When the (11-20) BaCdOPo surface in P63mc, No. 186 (slab thickness = 11.1 Å) is calculated with MS0, the electron affinity is 2.85 eV. When a (0001) film of Au3Sb2 (about 8 Å thick, with Cu for the outermost Au) is calculated with v2-sregTM, the calculated band gap is 0.00 eV.